Calculated properties

At the DFT-r2SCAN level, the (100) surface of AlVO3 [P21/m, no. 11] (slab thickness = 4.9 Å) (remark: not the ground state) shows an ionization potential of 4.7 eV.

At the DFT-PBEsol level, the (001) surface of KCN [Pmmn, no. 59] (slab thickness = 5.3 Å) shows an electron affinity of 1.1 eV.

At the DFT-PBEsol level, a (100) thin film of ZnAgHf (thickness: approx. 8 Å, indexing: ordered cell, substitution: Au for outermost Ag) shows a calculated band gap of 0.0 eV.

According to PET-OMAD-S (machine-learned potential), a neutral In-on-Pt antisite in Mg3RhPt2In3 [P31m] (54-atom cell, from the pure elements) has a formation energy of 1.2 eV.